compound	space group	method	remark	net magnetic moment μ [μB per atom]	measured
B2 La1 Pt6	P6/mmm, hexagonal	DFT-r2SCAN	-	0.00	-
Cd2 O1 S1	I-42d, tetragonal	DFT-r2SCAN	-	0.00	-
BWO (Bi2WO6)	C2/m, monoclinic	DFT-HSE06	-	0.00	-
Ca2 Fe1 O4	Cmce, orthorhombic	DFT-r2SCAN	the magnetic order is undecided	0.53	-
jacobsite (Mn ferrite)	-	DFT-r2SCAN	-	0.71	saturation moment per atom 0.714 μB (spinel)
Cd2 Li2 O3	C2/m, monoclinic	DFT-r2SCAN	-	0.00	-
nickel stannate (NiSnO3)	R-3, rhombohedral	DFT-r2SCAN	-	0.00	-
B4 Nb1 Ti1	Immm, orthorhombic	DFT-r2SCAN	-	0.00	-
Zr6CoGa2	P-62m	DFT-r2SCAN	-	0.16	-
Ca2 O1 Sb2 Sr2	I4/mmm, tetragonal	DFT-HSE06	-	0.00	-
B2 Co5 Si1	I4/mcm, tetragonal	DFT-PBEsol	the magnetic order is undecided	0.00	-
Ga3 Ho2 Si1	Pmm2, orthorhombic	DFT-r2SCAN	4f moments left out	0.00	-